formula, symmetry, theory, result
anti-Ruddlesden-Popper Sr₄Sb₂O, -, r²SCAN + SOC, valence split off energy 0.55 eV; valence spin splitting 0.00 meV; valence spin splitting coefficient α 0.00 eV Å; conduction spin splitting 0.00 meV; conduction spin splitting coefficient α 0.00 eV Å
ordered Sr₀.₃₇₅Ca₀.₆₂₅Te, "R3̄m, rhombohedral", r²SCAN + SOC, valence split off energy 0.87 eV; valence spin splitting 0.00 meV; valence spin splitting coefficient α 0.00 eV Å; conduction spin splitting 0.00 meV; conduction spin splitting coefficient α 0.00 eV Å
C₂₀H₂₀CuF₆N₄P, "I4̄, tetragonal", r²SCAN + SOC, valence split off energy 0.11 eV; valence spin splitting 7 meV; conduction spin splitting 0.00 meV
In4AsP3, Amm2, r²SCAN + SOC, valence split off energy 0.17 eV; valence spin splitting 0.00 meV; conduction spin splitting 0.00 meV
rubidium hexachlorostannate (Rb₂SnCl₆), "Fm3̄m, cubic", r²SCAN + SOC, valence split off energy 0.069 eV; valence spin splitting 0.00 meV; valence spin splitting coefficient α 0.00 eV Å; conduction spin splitting 0.00 meV; conduction spin splitting coefficient α 0.00 eV Å
CaY₂Se₄, "Imma, orthorhombic", r²SCAN + SOC, valence split off energy 0.40 eV; valence spin splitting 0.00 meV; valence spin splitting coefficient α 0.00 eV Å; conduction spin splitting 0.00 meV; conduction spin splitting coefficient α 0.00 eV Å
KCaRhH₆, "F4̄3m, cubic", r²SCAN + SOC, valence split off energy 0.19 eV; valence spin splitting 170 meV; conduction spin splitting 0.00 meV
Ca₂ZnAsP, "Cmc2₁, orthorhombic", r²SCAN + SOC, valence split off energy 0.15 eV; valence spin splitting 0.00 meV; valence spin splitting coefficient α 0.19 eV Å; conduction spin splitting 0.00 meV
Sr₃GeO₅, "P4̄3m, cubic", r²SCAN + SOC, valence split off energy 0.008 eV; valence spin splitting 0.00 meV; conduction spin splitting 0.00 meV
cubic double perovskite Sr₂AlSbO₆, -, r²SCAN + SOC, valence split off energy 0.019 eV; valence spin splitting 0.00 meV; valence spin splitting coefficient α 0.00 eV Å; conduction spin splitting 0.00 meV; conduction spin splitting coefficient α 0.00 eV Å
zinc phosphide (Zn₃P₂), "Ia3̄, cubic", r²SCAN + SOC, valence split off energy 0.033 eV; valence spin splitting 0.00 meV; valence spin splitting coefficient α 0.00 eV Å; conduction split off energy 0.006 eV; conduction spin splitting 0.00 meV
HgBeSe2, Pna21, r²SCAN + SOC, valence split off energy 0.35 eV; valence spin splitting 0.00 meV; valence spin splitting coefficient α 0.06 eV Å; conduction spin splitting 0.00 meV; conduction spin splitting coefficient α 0.06 eV Å
orthorhombic inverse perovskite Ca₃GeO, "Pnma, orthorhombic", r²SCAN + SOC, valence split off energy 0.15 eV; valence spin splitting 0.00 meV; valence spin splitting coefficient α 0.00 eV Å; conduction spin splitting 0.00 meV; conduction spin splitting coefficient α 0.00 eV Å
cubic rubidium borohydride, "F4̄3m, cubic", r²SCAN + SOC, valence split off energy 0.010 eV; valence spin splitting 0.00 meV; conduction spin splitting 0.00 meV
K₃BrCl₂, "P3̄m1, trigonal", r²SCAN + SOC, valence split off energy 0.39 eV; valence spin splitting 0.00 meV; valence spin splitting coefficient α 0.00 eV Å; conduction spin splitting 0.00 meV; conduction spin splitting coefficient α 0.00 eV Å
CdZnTe2, I-42d, r²SCAN + SOC, valence split off energy 0.85 eV; valence spin splitting 0.00 meV; valence spin splitting coefficient α 0.06 eV Å; conduction spin splitting 0.00 meV
oxide argyrodite Li₆O(PO₄)Br, -, r²SCAN + SOC, valence split off energy 0.12 eV; valence spin splitting 0.00 meV; conduction spin splitting 0.00 meV
cubic double perovskite strontium magnesium molybdate, -, r²SCAN + SOC, valence split off energy 0.018 eV; valence spin splitting 0.00 meV; valence spin splitting coefficient α 0.00 eV Å; conduction spin splitting 0.00 meV; conduction spin splitting coefficient α 0.00 eV Å
yttrium oxybromide (YOBr), "P4/nmm, tetragonal", r²SCAN + SOC, valence split off energy 0.37 eV; valence spin splitting 0.00 meV; valence spin splitting coefficient α 0.00 eV Å; conduction spin splitting 0.00 meV; conduction spin splitting coefficient α 0.00 eV Å
Li₂BaBr₄, "I4̄2d, tetragonal", r²SCAN + SOC, valence split off energy 0.37 eV; valence spin splitting 0.00 meV; conduction spin splitting 0.00 meV
BaCd₂P₂, "P3̄m1, trigonal", r²SCAN + SOC, valence split off energy 0.066 eV; valence spin splitting 0.00 meV; valence spin splitting coefficient α 0.00 eV Å; conduction spin splitting 0.00 meV; conduction spin splitting coefficient α 0.00 eV Å
Fr₂USe₄, "I4/mmm, tetragonal", r²SCAN + SOC, valence split off energy 0.17 eV; valence spin splitting 0.00 meV; valence spin splitting coefficient α 0.00 eV Å; conduction spin splitting 0.00 meV; conduction spin splitting coefficient α 0.00 eV Å
K₂ZrTeO₆, "Fm3̄m, cubic", r²SCAN + SOC, valence split off energy 0.019 eV; valence spin splitting 0.00 meV; valence spin splitting coefficient α 0.00 eV Å; conduction spin splitting 0.00 meV; conduction spin splitting coefficient α 0.00 eV Å
LaPdSb, "F4̄3m, cubic", r²SCAN + SOC, valence split off energy 0.30 eV; valence spin splitting 0.00 meV; conduction spin splitting 3 meV
Ga4As3P, P-43m, r²SCAN + SOC, valence split off energy 0.27 eV; valence spin splitting 0.00 meV; conduction spin splitting 0.00 meV
Li₃Sc₃HfS₈, "R3̄m, rhombohedral", r²SCAN + SOC, valence split off energy 0.13 eV; valence spin splitting 0.00 meV; valence spin splitting coefficient α 0.00 eV Å; conduction spin splitting 0.00 meV; conduction spin splitting coefficient α 0.00 eV Å
Ra2TeSe, R-3m, r²SCAN + SOC, valence split off energy 0.75 eV; valence spin splitting 0.00 meV; valence spin splitting coefficient α 0.00 eV Å; conduction spin splitting 0.00 meV; conduction spin splitting coefficient α 0.00 eV Å
Na₄GeSe₄·14H₂O, "C2, monoclinic", r²SCAN + SOC, valence split off energy 0.15 eV; valence spin splitting 55 meV; conduction spin splitting 0.00 meV
half-Heusler ScPdSb, "F4̄3m, cubic", r²SCAN + SOC, valence split off energy 0.21 eV; valence spin splitting 0.00 meV; conduction spin splitting 4 meV; conduction spin splitting coefficient α 0.17 eV Å
chalcopyrite silver aluminum selenide, -, r²SCAN + SOC, valence split off energy 0.19 eV; valence spin splitting 30 meV; valence spin splitting coefficient α 0.35 eV Å; conduction spin splitting 0.00 meV
K₂HfTeO₆, "Fm3̄m, cubic", r²SCAN + SOC, valence split off energy 0.019 eV; valence spin splitting 0.00 meV; valence spin splitting coefficient α 0.00 eV Å; conduction spin splitting 0.00 meV; conduction spin splitting coefficient α 0.00 eV Å
ordered Ga₀.₇₅Al₀.₂₅N, "P4̄3m, cubic", r²SCAN + SOC, valence split off energy 0.016 eV; valence spin splitting 0.00 meV; conduction spin splitting 0.00 meV